| Formula | Symmetry | Method | Remark | HfIrSn–ZrIrSn mixing energy (Pnma endmembers as reference) [meV/atom] |
|---|---|---|---|---|
| Sn4Ir4ZrHf3 | #6 | LDA | doubtful: it includes the strain energy of another functional's geometry | 0.401 |